Rh7Ca4P6 (Im-3m) | r²SCAN | volume: 15.8 Å³/atom